Simulation summary

r2SCAN run on HfV3Al2C2 in P3m1 finished: enthalpy of formation = -0.60 eV per atom
PBEsol run on HfSi3Se8 in C2/m finished: enthalpy of formation = -0.38 eV per atom